Relaxed structures from a DFT study of these cases:
- an O vacancy with added 2 F near the interface of amorphous La2O3 on amorphous SiO2
- an O vacancy near the interface of amorphous La2O3 on amorphous SiO2

They can include metastable forms and reference structures, such as a clean host or a free molecule. Learned potentials proposed many of the starting structures, and made any amorphous part.

A periodic cell (F2La36O123Si35, charge +1, net moment 1 μB), relaxed in r2SCAN:
196
Lattice="11 0 0 0 11 0 0 0 26.0342" pbc="T T T"
La 4.838 10.531 0.094
O 4.701 5.848 0.269
O 5.806 8.208 0.262
La 1.307 0.95 0.395
O 0.894 8.215 0.389
O 7.377 10.982 0.6
O 2.709 3.444 0.729
O 9.939 0.535 0.809
La 8.679 3.087 0.772
O 0.111 3.419 0.884
La 10.261 6.481 0.948
O 2.943 10.543 1.125
La 2.74 7.031 1.435
O 5.971 3.22 1.504
O 8.635 5.026 2.226
La 7.278 9.047 2.341
O 5.333 10.616 2.44
O 0.815 6.117 2.622
O 9.547 8.347 2.62
La 6.183 5.329 2.723
O 1.298 1.26 2.846
O 8.569 2.144 2.865
La 2.24 3.839 3.157
O 3.854 5.612 3.168
La 10.106 0.237 3.254
O 2.575 8.344 3.315
La 6.413 1.528 3.377
La 2.998 10.624 3.507
O 6.341 7.549 3.821
La 0.245 7.748 4.227
O 8.021 10.355 4.262
O 6.738 3.966 4.449
La 9.287 4.073 4.375
O 3.403 2.454 4.675
O 0.747 10.199 4.792
O 10.066 1.805 5.003
O 0.755 4.026 4.983
La 4.049 7.411 5.064
O 6.299 1.358 5.675
La 1.224 1.784 5.708
O 9.193 6.265 5.67
La 7.726 8.334 5.776
O 3.535 9.854 5.831
O 1.748 7.431 6.056
La 5.158 3.422 6.161
La 8.461 0.944 6.413
O 3.962 5.464 6.452
O 5.665 7.986 6.803
O 9.98 8.518 6.838
La 1.664 5.264 6.985
La 1.404 9.585 6.998
O 8.796 3.165 7.466
O 7.6 10.099 7.539
La 5.059 10.335 7.564
O 10.69 0.353 7.662
O 1.646 2.869 7.69
La 8.718 5.603 7.998
O 6.423 4.775 8.08
O 5.108 1.897 8.228
O 10.904 5.188 8.621
O 2.845 10.768 8.578
La 4.948 6.535 8.677
La 10.577 2.691 9.042
O 2.764 5.874 9.051
La 9.422 9.817 9.132
La 7.034 2.804 9.212
La 3.116 2.143 9.378
F 8.093 7.576 9.399
O 4.872 8.875 9.617
O 8.883 1.226 9.911
O 8.61 4.38 10.168
O 0.301 8.784 10.395
La 1.117 5.763 10.556
O 1.175 3.397 10.679
La 2.709 9.701 10.755
O 5.92 6.371 11.144
O 2.594 0.916 11.217
O 8.522 9.787 11.344
O 4.103 3.568 11.433
La 6.397 8.649 11.394
O 6.511 2.25 11.487
F 2.899 7.313 11.569
La 7.986 5.245 12.11
La 8.515 1.038 12.178
Si 5.339 2.985 12.32
O 4.964 10.353 12.292
La 10.286 8.704 12.575
La 1.974 2.493 12.667
O 10.605 6.186 12.662
La 4.33 5.918 12.848
O 10.943 1.377 12.938
O 1.536 9.559 13.025
O 5.952 4.243 13.14
O 1.89 4.98 13.134
O 8.795 3.281 13.217
O 8.156 7.573 13.221
O 4.618 1.888 13.314
Si 4.804 0.276 13.587
Si 0.532 5.538 13.833
O 5.68 7.61 13.805
O 9.54 10.551 13.991
Si 10.604 0.69 14.383
Si 2.071 10.086 14.437
O 3.425 10.975 14.384
O 6.157 0.191 14.527
Si 7.139 7.683 14.493
O 10.746 4.36 14.641
Si 9.43 3.379 14.689
O 0.924 6.706 14.934
O 0.952 0.096 15.102
O 9.928 1.927 15.246
O 3.518 6.295 15.406
O 2.441 8.808 15.372
O 7.364 9.026 15.387
O 7.476 6.456 15.524
O 8.274 3.973 15.679
Si 2.198 7.274 15.748
Si 6.73 10.43 15.852
O 5.644 4.735 16.139
Si 7.256 5.068 16.303
Si 4.242 5.38 16.6
O 7.812 0.341 16.655
O 5.481 10.183 16.857
O 3.121 4.269 16.959
O 2.078 7.24 17.365
O 0.96 2.883 17.707
O 4.489 6.38 17.85
O 7.603 5.133 17.9
Si 8.273 1.113 17.998
O 9.883 1.311 18.082
O 7.551 2.558 18.165
Si 2.356 3.537 18.184
Si 3.334 7.4 18.396
Si 5.18 9.857 18.404
O 3.897 8.892 18.472
O 3.376 2.389 18.673
Si 10.741 2.528 18.721
Si 8.126 3.921 18.846
O 9.747 3.804 18.888
O 6.495 9.144 19.076
O 4.817 0.223 19.204
O 7.857 0.319 19.334
O 1.921 4.57 19.368
Si 3.765 1.289 19.784
O 2.879 6.952 19.857
Si 7.564 9.913 20.032
O 0.373 2.154 20.176
O 2.438 0.509 20.285
O 8.994 9.196 20.325
O 7.607 4.088 20.375
Si 2.494 5.54 20.529
O 4.428 2.134 21.012
O 3.835 4.795 21.035
Si 1.094 0.998 21.061
O 0.029 10.801 21.166
O 0.309 8.209 21.265
Si 10.237 9.416 21.369
O 6.756 10.18 21.407
Si 4.403 3.527 21.832
O 1.5 5.939 21.758
Si 7.448 3.859 21.96
Si 1.331 7.483 22.298
O 2.857 8.095 22.314
O 5.871 3.895 22.361
O 1.608 1.566 22.495
O 8.002 2.403 22.454
O 8.144 5.048 22.799
O 9.57 9.458 22.834
Si 6.274 10.12 22.915
O 3.495 3.354 23.171
O 4.737 9.687 23.189
Si 3.841 8.373 23.545
O 6.362 0.589 23.599
Si 2.423 2.23 23.727
O 7.158 9.049 23.737
O 0.816 7.761 23.807
Si 7.548 1.699 23.854
O 4.827 7.162 23.957
Si 8.735 8.753 23.992
O 8.983 7.176 24.079
Si 8.31 5.705 24.269
O 8.794 0.9 24.539
O 1.311 3.051 24.614
O 3.31 1.366 24.771
O 0.902 10.341 24.775
O 6.997 2.773 24.897
O 3.006 8.705 24.913
O 6.861 5.962 24.999
Si 1.295 8.832 24.997
O 9.219 4.922 25.303
Si 5.571 6.882 25.399
O 9.099 9.373 25.447
La 4.864 3.561 25.625
O 1.358 5.564 25.882
Si 8.803 10.932 25.88
Si 1.331 3.983 26.008

A periodic cell (F2La36O123Si35), relaxed in r2SCAN:
196
Lattice="11 0 0 0 11 0 0 0 26.0342" pbc="T T T"
La 4.846 10.489 0.135
O 4.695 5.812 0.261
O 5.801 8.175 0.272
La 1.292 0.924 0.398
O 0.891 8.182 0.396
O 7.363 10.926 0.597
O 2.676 3.422 0.732
O 9.93 0.494 0.81
La 8.65 3.059 0.794
O 0.08 3.364 0.868
La 10.22 6.463 0.95
O 2.932 10.533 1.12
O 5.936 3.169 1.511
La 2.714 6.943 1.459
O 8.596 4.997 2.192
La 7.261 9.006 2.417
O 5.315 10.576 2.461
O 0.769 6.048 2.626
O 9.534 8.281 2.606
La 6.165 5.311 2.743
O 1.287 1.231 2.843
O 8.521 2.075 2.859
La 2.218 3.747 3.189
O 3.825 5.543 3.17
La 10.087 0.212 3.271
O 2.539 8.287 3.303
La 6.379 1.51 3.41
La 2.949 10.574 3.521
O 6.307 7.509 3.827
La 0.214 7.657 4.227
O 8.027 10.306 4.324
O 6.704 3.914 4.429
La 9.28 4.083 4.409
O 3.397 2.424 4.717
O 0.667 10.119 4.779
O 10.073 1.772 5.001
O 0.78 3.981 5.035
La 4.067 7.446 5.08
O 9.162 6.112 5.568
O 6.27 1.361 5.709
La 1.192 1.721 5.815
O 3.525 9.828 5.757
La 7.808 8.403 5.911
O 1.726 7.38 6.06
La 5.146 3.436 6.152
La 8.459 0.993 6.448
O 3.997 5.515 6.474
O 5.666 8.043 6.83
La 1.706 5.215 6.954
La 1.216 9.49 7.015
O 9.851 8.488 7.164
O 8.836 3.219 7.446
La 4.971 10.367 7.535
O 7.522 10.194 7.59
O 10.676 0.503 7.662
O 1.651 2.882 7.739
La 8.835 5.753 7.938
O 6.495 4.905 8.078
O 5.067 2.076 8.251
O 2.736 10.487 8.482
O 10.987 5.286 8.595
La 4.99 6.555 8.685
La 10.581 2.723 9.07
La 9.397 9.813 9.084
La 7.083 2.921 9.176
O 2.932 5.38 9.161
La 3.209 2.733 9.473
F 8 7.607 9.472
O 4.892 8.928 9.642
O 8.853 1.321 9.94
O 8.688 4.467 10.128
O 0.301 8.753 10.414
La 1.131 5.858 10.535
La 2.76 9.861 10.689
O 1.127 3.522 10.753
O 2.685 1.143 11.083
O 5.926 6.385 11.141
F 2.952 7.377 11.41
La 6.419 8.69 11.37
O 8.524 9.836 11.364
O 6.533 2.475 11.49
O 4.101 3.736 11.628
La 8.005 5.286 12.067
La 8.478 1.079 12.164
O 5.055 10.479 12.262
Si 5.387 3.122 12.424
La 10.307 8.754 12.546
O 10.638 6.234 12.645
La 1.975 2.538 12.674
La 4.322 6.006 12.824
O 10.937 1.411 12.895
O 1.58 9.638 12.986
O 8.806 3.327 13.213
O 1.913 5.035 13.17
O 8.182 7.58 13.229
O 5.993 4.372 13.253
O 4.706 1.966 13.372
Si 4.868 0.346 13.586
Si 0.544 5.594 13.832
O 5.693 7.691 13.799
O 9.559 10.593 14.003
O 3.475 0.02 14.352
Si 10.619 0.742 14.352
Si 2.106 10.15 14.403
O 6.204 0.222 14.545
Si 7.154 7.709 14.485
O 10.738 4.433 14.649
Si 9.438 3.43 14.682
O 0.93 6.771 14.933
O 0.998 0.182 15.056
O 9.962 1.982 15.229
O 3.528 6.355 15.416
O 2.45 8.871 15.352
O 7.402 9.041 15.396
O 7.451 6.483 15.534
O 8.277 3.998 15.686
Si 2.206 7.338 15.739
Si 6.757 10.436 15.857
O 5.636 4.749 16.17
Si 7.25 5.089 16.301
Si 4.236 5.415 16.598
O 7.828 0.336 16.687
O 5.489 10.185 16.843
O 3.103 4.308 16.942
O 2.08 7.309 17.358
O 0.958 2.9 17.704
O 7.603 5.146 17.903
O 4.475 6.4 17.862
Si 8.283 1.124 18.017
O 9.892 1.323 18.088
O 7.557 2.567 18.163
Si 2.357 3.558 18.167
Si 3.329 7.431 18.4
Si 5.193 9.878 18.394
O 3.912 8.914 18.494
O 3.382 2.407 18.64
Si 10.745 2.545 18.723
Si 8.126 3.932 18.845
O 9.748 3.818 18.89
O 6.515 9.171 19.058
O 4.829 0.25 19.183
O 7.875 0.346 19.368
O 1.927 4.579 19.363
Si 3.765 1.309 19.758
O 2.856 6.97 19.852
Si 7.573 9.926 20.036
O 0.375 2.166 20.178
O 2.438 0.524 20.251
O 9.002 9.199 20.317
O 7.605 4.077 20.375
Si 2.493 5.552 20.524
Si 1.099 1 21.048
O 4.414 2.155 20.99
O 3.839 4.817 21.032
O 0.037 10.798 21.149
O 0.314 8.207 21.265
Si 10.242 9.415 21.366
O 6.751 10.162 21.405
Si 4.392 3.538 21.827
O 1.49 5.933 21.75
Si 7.442 3.841 21.961
Si 1.327 7.474 22.303
O 2.856 8.075 22.317
O 5.864 3.887 22.353
O 1.615 1.55 22.484
O 7.991 2.384 22.457
O 8.141 5.031 22.791
O 9.569 9.453 22.825
Si 6.269 10.102 22.917
O 3.474 3.357 23.154
O 4.734 9.663 23.179
O 6.351 0.572 23.591
Si 3.84 8.352 23.552
Si 2.416 2.224 23.723
O 7.16 9.03 23.728
O 0.811 7.741 23.81
Si 7.537 1.678 23.861
O 4.826 7.141 23.958
O 8.984 7.155 24.049
Si 8.737 8.733 23.982
Si 8.308 5.686 24.263
O 8.776 0.87 24.545
O 1.294 3.034 24.602
O 3.308 1.367 24.762
O 0.902 10.312 24.771
O 6.98 2.754 24.897
O 3.004 8.68 24.916
O 6.863 5.954 24.991
Si 1.294 8.805 25.01
O 9.214 4.897 25.29
Si 5.566 6.854 25.404
O 9.106 9.343 25.434
La 4.837 3.515 25.652
O 1.316 5.532 25.879
Si 8.791 10.894 25.887
Si 1.298 3.953 26.009

A periodic cell (F2La36O123Si35, charge +2), relaxed in HSE06:
196
Lattice="11 0 0 0 11 0 0 0 26.0342" pbc="T T T"
La 4.811 10.552 0.06
O 4.731 5.864 0.289
O 5.759 8.243 0.262
La 1.302 0.894 0.417
O 0.89 8.114 0.352
O 7.371 10.991 0.575
La 8.62 3.061 0.73
O 9.923 0.562 0.815
O 2.724 3.328 0.784
La 10.433 6.227 0.795
O 0.102 3.561 0.869
O 2.927 10.468 1.126
La 2.819 7.124 1.401
O 6.041 3.302 1.493
O 8.699 5.033 2.174
La 7.259 9.155 2.328
O 5.312 10.718 2.415
O 0.936 6.139 2.552
La 6.226 5.378 2.719
O 1.284 1.184 2.844
O 8.57 2.179 2.845
O 9.545 8.707 2.889
La 2.301 3.966 3.161
O 3.901 5.685 3.152
La 10.072 0.198 3.273
O 2.607 8.394 3.322
La 6.418 1.566 3.42
La 3.023 10.675 3.477
O 6.302 7.645 3.799
La 0.36 7.83 4.11
La 9.293 3.988 4.246
O 7.862 10.512 4.241
O 6.744 4.01 4.428
O 3.387 2.552 4.669
O 0.726 4.096 4.943
O 0.704 10.192 4.852
O 10.047 1.828 5.015
La 4.041 7.446 5.071
La 1.231 1.883 5.647
O 8.675 6.155 5.624
O 6.314 1.471 5.713
La 7.616 8.415 5.697
O 3.542 9.963 5.855
O 1.71 7.541 6.094
La 5.191 3.497 6.191
O 9.687 7.084 6.153
La 8.45 1 6.436
O 3.922 5.521 6.423
O 5.625 8.057 6.791
La 1.642 5.342 6.999
La 1.526 9.702 6.994
O 7.75 10.055 7.466
O 8.756 3.138 7.585
La 5.079 10.368 7.623
O 10.705 0.363 7.722
O 1.664 2.903 7.653
O 6.358 4.801 8.111
La 8.687 5.601 8.085
O 5.14 1.897 8.269
O 10.897 5.168 8.636
O 2.909 10.781 8.591
La 4.922 6.589 8.708
La 10.608 2.678 9.013
O 2.737 5.958 9.031
La 7.018 2.85 9.288
F 8.277 7.657 9.328
La 9.43 9.973 9.261
La 3.125 2.152 9.359
O 4.928 8.924 9.624
O 8.917 1.271 9.983
O 8.523 4.482 10.214
O 0.28 8.955 10.432
La 1.123 5.722 10.572
O 1.191 3.409 10.657
La 2.679 9.74 10.808
O 2.565 0.94 11.181
O 5.907 6.451 11.154
O 4.127 3.551 11.38
O 8.487 9.848 11.403
O 6.516 2.222 11.541
La 6.37 8.711 11.465
F 2.886 7.325 11.569
La 7.966 5.297 12.177
La 8.541 1.101 12.253
Si 5.329 2.987 12.317
O 4.89 10.357 12.348
La 10.278 8.751 12.615
La 1.989 2.513 12.652
O 10.635 6.236 12.658
La 4.335 5.958 12.861
O 10.988 1.429 13.008
O 5.924 4.267 13.113
O 1.893 4.991 13.112
O 1.52 9.6 13.066
O 8.809 3.331 13.236
O 4.579 1.915 13.316
O 8.164 7.601 13.252
Si 4.762 0.307 13.627
Si 0.55 5.57 13.829
O 5.693 7.62 13.811
O 9.551 10.607 13.998
O 3.381 0.036 14.426
Si 10.617 0.728 14.435
Si 7.141 7.715 14.521
Si 2.054 10.108 14.487
O 6.121 0.228 14.55
O 10.759 4.402 14.639
Si 9.446 3.425 14.709
O 0.955 6.727 14.927
O 0.923 0.083 15.175
O 9.922 1.969 15.271
O 3.53 6.298 15.415
O 2.465 8.817 15.381
O 7.35 9.075 15.381
O 7.469 6.501 15.56
O 8.289 4.032 15.68
Si 2.217 7.285 15.761
Si 6.704 10.464 15.871
O 5.661 4.754 16.151
Si 7.265 5.104 16.328
Si 4.248 5.375 16.611
O 7.786 0.369 16.674
O 5.457 10.191 16.862
O 3.134 4.254 16.953
O 2.089 7.244 17.372
O 0.964 2.867 17.715
O 7.624 5.152 17.916
O 4.486 6.366 17.862
Si 8.267 1.126 18.02
O 9.876 1.313 18.103
O 7.56 2.576 18.183
Si 2.365 3.519 18.175
Si 3.339 7.388 18.411
Si 5.178 9.85 18.409
O 3.908 8.875 18.491
O 3.383 2.371 18.661
Si 10.746 2.525 18.736
O 9.761 3.807 18.9
Si 8.145 3.936 18.856
O 6.509 9.139 19.044
O 4.815 0.206 19.217
O 7.848 0.321 19.347
O 1.935 4.555 19.355
Si 3.762 1.277 19.779
O 2.884 6.929 19.865
Si 7.57 9.897 20.012
O 0.377 2.151 20.192
O 2.433 0.503 20.278
O 9.007 9.194 20.3
O 7.62 4.109 20.377
Si 2.48 5.519 20.527
O 4.414 2.122 21.01
Si 1.097 0.987 21.062
O 3.789 4.767 21.085
O 0.325 8.215 21.241
O 0.027 10.798 21.171
Si 10.242 9.409 21.348
O 6.753 10.111 21.389
O 1.473 5.931 21.739
Si 4.392 3.499 21.844
Si 7.436 3.89 21.953
O 5.861 3.894 22.342
Si 1.334 7.476 22.269
O 2.865 8.073 22.307
O 1.627 1.523 22.506
O 8.004 2.45 22.475
O 8.094 5.112 22.777
O 9.575 9.427 22.814
Si 6.293 10.074 22.899
O 3.531 3.281 23.212
O 4.755 9.66 23.204
Si 3.844 8.351 23.537
O 6.403 0.548 23.56
Si 2.454 2.154 23.741
O 7.175 9.002 23.722
Si 7.532 1.702 23.838
O 0.817 7.745 23.778
O 4.824 7.143 23.965
Si 8.753 8.745 23.99
O 9.027 7.173 24.141
Si 8.298 5.722 24.253
O 8.796 0.961 24.556
O 1.347 2.96 24.654
O 3.323 1.282 24.791
O 0.888 10.299 24.823
O 6.921 2.735 24.894
O 2.997 8.683 24.898
O 6.883 6.006 25.027
Si 1.289 8.789 24.981
O 9.194 4.854 25.232
Si 5.578 6.905 25.404
O 9.102 9.41 25.425
La 4.866 3.59 25.655
O 1.54 5.493 25.83
Si 8.803 10.956 25.866
Si 1.409 3.921 26.013

A periodic cell (F2La36O123Si35, charge +1, net moment 1 μB), relaxed in HSE06:
196
Lattice="11 0 0 0 11 0 0 0 26.0342" pbc="T T T"
La 4.841 10.511 0.134
O 4.702 5.838 0.245
O 5.768 8.21 0.283
La 1.308 0.944 0.409
O 0.929 8.186 0.377
O 7.384 10.951 0.637
O 9.945 0.515 0.84
La 8.688 3.102 0.777
O 2.688 3.416 0.764
O 0.095 3.379 0.861
La 10.271 6.481 0.949
O 2.942 10.553 1.138
La 2.749 7.006 1.427
O 5.949 3.229 1.536
O 8.656 4.993 2.243
La 7.29 9.032 2.374
O 5.319 10.629 2.461
O 0.849 6.109 2.61
O 9.531 8.256 2.562
La 6.199 5.339 2.734
O 1.294 1.21 2.89
O 8.567 2.15 2.872
La 2.264 3.868 3.182
O 3.865 5.61 3.163
La 10.102 0.247 3.275
O 2.584 8.327 3.305
La 6.41 1.543 3.355
La 2.984 10.587 3.5
O 6.323 7.545 3.824
La 0.256 7.711 4.187
O 8.05 10.301 4.271
O 6.75 4.01 4.449
La 9.264 4.029 4.376
O 3.395 2.507 4.705
O 0.669 10.103 4.802
O 10.059 1.802 5.008
O 0.748 4.023 4.976
La 4.036 7.408 5.068
O 6.348 1.422 5.621
O 9.231 6.332 5.636
La 1.227 1.807 5.691
La 7.696 8.365 5.811
O 3.482 9.865 5.842
O 1.714 7.426 6.042
La 5.172 3.447 6.15
La 8.456 0.967 6.441
O 3.951 5.474 6.437
O 5.617 8.02 6.81
La 1.672 5.275 6.992
La 1.387 9.577 6.99
O 9.687 8.062 7.147
O 8.798 3.177 7.453
O 7.573 10.113 7.525
O 10.678 0.3 7.636
La 5.029 10.304 7.593
O 1.643 2.86 7.669
O 6.461 4.872 8.075
La 8.791 5.731 8.052
O 5.114 1.957 8.195
O 10.931 5.165 8.632
O 2.834 10.74 8.562
La 4.941 6.554 8.689
La 10.575 2.705 8.999
O 2.758 5.909 9.032
La 9.398 9.802 9.116
La 7.048 2.893 9.177
La 3.117 2.117 9.344
O 4.885 8.897 9.616
F 8.136 7.525 9.661
O 8.887 1.268 9.858
O 8.616 4.422 10.163
O 0.287 8.897 10.386
O 1.201 3.373 10.641
La 1.152 5.7 10.568
La 2.671 9.703 10.756
O 2.61 0.906 11.18
O 5.874 6.408 11.154
O 8.494 9.845 11.316
O 6.514 2.261 11.438
O 4.101 3.558 11.387
La 6.389 8.678 11.416
F 2.877 7.304 11.579
La 8.548 1.103 12.108
La 7.97 5.294 12.078
Si 5.343 2.989 12.271
O 4.945 10.336 12.332
La 10.262 8.748 12.536
La 2.009 2.486 12.63
O 10.643 6.237 12.632
O 10.967 1.444 12.933
La 4.341 5.934 12.854
O 1.5 9.587 13.016
O 5.946 4.255 13.082
O 1.879 4.963 13.123
O 8.78 3.336 13.193
O 8.164 7.591 13.228
O 4.626 1.899 13.276
Si 4.775 0.293 13.596
Si 0.535 5.565 13.816
O 5.698 7.596 13.813
O 9.526 10.618 13.915
O 3.362 0.042 14.355
Si 10.588 0.739 14.354
Si 2.032 10.115 14.427
Si 7.151 7.701 14.503
O 6.09 0.215 14.575
O 10.709 4.423 14.627
Si 9.411 3.425 14.665
O 0.947 6.72 14.921
O 0.901 0.101 15.098
O 9.909 1.971 15.215
O 2.439 8.837 15.345
O 3.523 6.323 15.411
O 7.358 9.065 15.366
O 7.494 6.502 15.559
O 8.258 4.007 15.664
Si 2.204 7.306 15.738
Si 6.713 10.45 15.866
O 5.652 4.783 16.147
Si 7.266 5.103 16.316
O 7.801 0.369 16.649
Si 4.245 5.414 16.607
O 5.496 10.168 16.895
O 3.135 4.295 16.97
O 2.083 7.289 17.354
O 0.974 2.895 17.71
O 7.617 5.141 17.911
O 4.483 6.413 17.854
Si 8.283 1.128 17.991
O 9.891 1.33 18.07
O 7.566 2.57 18.183
Si 2.373 3.543 18.183
Si 3.326 7.426 18.4
Si 5.187 9.862 18.44
O 3.897 8.91 18.511
O 3.391 2.387 18.647
Si 10.752 2.538 18.718
O 9.764 3.816 18.886
Si 8.147 3.932 18.857
O 6.493 9.145 19.12
O 4.829 0.234 19.224
O 7.878 0.312 19.314
O 1.944 4.557 19.383
Si 3.774 1.308 19.779
O 2.857 6.955 19.846
Si 7.583 9.925 20.039
O 0.374 2.158 20.175
O 2.448 0.535 20.285
O 9.012 9.207 20.326
O 7.648 4.094 20.391
Si 2.494 5.547 20.533
O 4.426 2.17 20.995
Si 1.105 1.013 21.062
O 3.832 4.824 21.067
O 0.049 10.811 21.169
O 0.324 8.225 21.264
Si 10.253 9.43 21.367
O 6.799 10.225 21.419
Si 4.41 3.546 21.835
O 1.496 5.953 21.756
Si 7.462 3.876 21.974
O 5.882 3.913 22.343
Si 1.345 7.498 22.291
O 2.873 8.101 22.302
O 1.622 1.574 22.498
O 8.005 2.427 22.499
O 8.146 5.068 22.815
O 9.585 9.476 22.829
Si 6.295 10.133 22.915
O 3.522 3.342 23.182
O 4.759 9.693 23.159
Si 3.856 8.391 23.529
O 6.378 0.588 23.622
Si 2.439 2.229 23.733
O 7.175 9.052 23.726
O 0.842 7.779 23.799
Si 7.539 1.717 23.889
O 4.831 7.179 23.956
Si 8.75 8.768 23.983
O 9.01 7.194 24.071
Si 8.316 5.737 24.275
O 8.785 0.941 24.598
O 1.33 3.05 24.617
O 3.312 1.372 24.79
O 0.91 10.342 24.81
O 6.965 2.778 24.932
O 3.025 8.736 24.893
O 6.88 6.023 25.007
Si 1.318 8.835 24.998
O 9.204 4.948 25.322
Si 5.565 6.895 25.398
O 9.105 9.393 25.433
La 4.838 3.545 25.669
O 1.361 5.537 25.907
Si 8.803 10.933 25.908
Si 1.327 3.961 26.02

A periodic cell (F2La36O123Si35, charge +1, net moment 1 μB), relaxed in HSE06:
196
Lattice="11 0 0 0 11 0 0 0 26.0342" pbc="T T T"
La 4.871 10.525 0.137
O 4.701 5.857 0.235
O 5.772 8.223 0.292
La 1.335 0.977 0.394
O 0.931 8.221 0.378
O 7.406 10.956 0.62
O 2.7 3.448 0.744
O 9.963 0.552 0.815
La 8.696 3.137 0.763
O 0.104 3.438 0.859
La 10.28 6.504 0.956
O 2.97 10.596 1.142
La 2.763 7.045 1.409
O 5.952 3.276 1.504
O 8.646 5.03 2.234
La 7.323 9.086 2.41
O 5.352 10.667 2.452
O 0.867 6.166 2.607
O 9.555 8.263 2.556
La 6.184 5.379 2.711
O 1.304 1.297 2.841
O 8.551 2.166 2.84
O 3.862 5.658 3.145
La 10.121 0.346 3.245
La 2.254 3.902 3.159
La 6.391 1.628 3.325
O 2.588 8.388 3.297
La 3.025 10.665 3.503
O 6.347 7.58 3.85
La 0.344 7.865 4.13
O 8.123 10.289 4.294
O 6.674 4.013 4.411
La 9.24 4.127 4.384
O 3.392 2.493 4.66
O 0.799 10.266 4.763
O 10.044 1.86 4.997
O 0.75 4.069 4.965
La 4.041 7.418 5.074
O 6.358 1.442 5.593
La 1.217 1.85 5.659
O 8.98 6.151 5.765
La 7.712 8.238 5.818
O 3.57 9.829 5.83
O 1.712 7.446 6.026
La 5.161 3.424 6.165
La 8.441 0.892 6.363
O 3.929 5.463 6.443
O 5.641 7.933 6.833
O 10.049 8.632 6.798
La 1.645 5.288 6.983
La 1.433 9.629 6.966
O 8.746 3.07 7.529
O 7.588 10.075 7.524
La 5.063 10.243 7.616
O 10.696 0.359 7.664
O 1.673 2.857 7.658
La 8.665 5.491 8.031
O 6.346 4.688 8.106
O 5.115 1.802 8.209
O 10.884 5.118 8.618
O 2.847 10.698 8.584
La 4.921 6.494 8.687
La 10.587 2.612 8.986
O 2.719 5.935 9.031
La 9.411 9.834 9.146
La 7.012 2.724 9.227
La 3.115 2.051 9.333
F 8.157 7.557 9.272
O 4.876 8.839 9.637
O 8.921 1.19 9.937
O 8.527 4.337 10.207
O 0.266 8.858 10.414
La 1.107 5.659 10.547
O 1.182 3.335 10.637
La 2.656 9.652 10.768
O 2.574 0.858 11.175
O 5.906 6.371 11.159
O 8.477 9.761 11.342
O 4.113 3.488 11.357
La 6.364 8.644 11.432
O 6.5 2.149 11.499
F 2.861 7.257 11.597
La 7.952 5.213 12.125
La 8.546 1.033 12.176
Si 5.322 2.92 12.284
O 4.914 10.291 12.347
La 1.986 2.446 12.618
O 10.633 6.179 12.639
La 10.259 8.693 12.564
La 4.333 5.891 12.847
O 10.965 1.39 12.978
O 1.494 9.553 13.036
O 5.919 4.192 13.089
O 1.882 4.919 13.12
O 8.771 3.26 13.23
O 8.155 7.545 13.237
O 4.575 1.855 13.292
Si 4.757 0.25 13.611
Si 0.536 5.511 13.816
O 5.686 7.553 13.816
O 9.53 10.562 13.959
Si 10.593 0.684 14.399
O 3.364 10.984 14.396
Si 7.139 7.666 14.506
Si 2.031 10.066 14.451
O 6.097 0.19 14.562
O 10.72 4.361 14.626
Si 9.418 3.37 14.693
O 0.941 6.667 14.922
O 0.903 0.043 15.141
O 9.913 1.921 15.256
O 3.522 6.273 15.405
O 2.438 8.779 15.352
O 7.34 9.034 15.366
O 7.484 6.469 15.563
O 8.27 3.98 15.681
Si 2.201 7.249 15.739
Si 6.712 10.429 15.863
O 5.654 4.74 16.153
Si 7.265 5.072 16.324
O 7.804 0.348 16.646
Si 4.249 5.378 16.609
O 5.493 10.167 16.893
O 3.136 4.268 16.98
O 2.082 7.234 17.354
O 0.965 2.887 17.716
O 4.49 6.39 17.845
O 7.614 5.125 17.917
Si 8.277 1.11 17.992
O 9.885 1.312 18.082
O 7.562 2.553 18.185
Si 2.365 3.527 18.194
Si 3.331 7.401 18.39
Si 5.181 9.846 18.434
O 3.893 8.89 18.482
O 3.377 2.365 18.658
Si 10.746 2.524 18.725
O 9.756 3.799 18.896
Si 8.139 3.915 18.862
O 6.487 9.125 19.112
O 4.82 0.211 19.229
O 7.862 0.294 19.31
O 1.941 4.548 19.391
Si 3.773 1.291 19.788
O 2.867 6.948 19.844
Si 7.578 9.903 20.033
O 0.377 2.149 20.177
O 2.451 0.521 20.307
O 9.014 9.192 20.31
O 7.632 4.093 20.39
Si 2.503 5.543 20.533
O 4.437 2.162 20.993
O 3.853 4.822 21.043
Si 1.102 1.005 21.069
O 0.048 10.802 21.159
O 0.324 8.216 21.262
Si 10.252 9.421 21.356
O 6.798 10.192 21.415
Si 4.415 3.544 21.823
O 1.516 5.955 21.763
Si 7.461 3.884 21.974
Si 1.353 7.502 22.293
O 2.877 8.113 22.303
O 5.882 3.904 22.355
O 1.607 1.578 22.503
O 8.022 2.442 22.492
O 8.136 5.085 22.808
O 9.575 9.484 22.812
Si 6.297 10.144 22.914
O 3.505 3.363 23.157
O 4.759 9.711 23.164
Si 3.86 8.406 23.531
O 6.38 0.612 23.594
Si 2.432 2.25 23.723
O 0.845 7.796 23.798
O 7.176 9.085 23.753
Si 7.55 1.727 23.877
O 4.845 7.201 23.952
Si 8.754 8.787 23.982
O 9.005 7.212 24.054
Si 8.317 5.755 24.268
O 8.794 0.942 24.573
O 1.328 3.079 24.609
O 3.317 1.404 24.777
O 0.929 10.366 24.797
O 6.979 2.785 24.924
O 3.029 8.743 24.897
O 6.884 6.035 25.009
Si 1.321 8.857 24.993
O 9.215 4.971 25.308
Si 5.573 6.914 25.398
O 9.14 9.407 25.425
La 4.845 3.572 25.634
O 1.383 5.576 25.894
Si 8.824 10.948 25.892
Si 1.338 3.999 26.007
